Calculated properties

According to r²SCAN+rVV10, Fr2PdCl5 [P4/mmm] (remark: may be too low, without LO-TO splitting) has a phonon cut-off frequency ν<sub>max</sub> of 326 cm^-1.